formula; system; functional; interatomic distance d_Be–O from the defect Be, averaged over 2 adjacent O atoms [Å]
monoclinic Ga₂O₃; Zn-Be pair (Zn_Ga–Be_Ga), net charge -1, Ga site (CN = 4) + Ga site (CN = 6), symmetry C1; HSE06 at r2SCAN's lattice; 1.623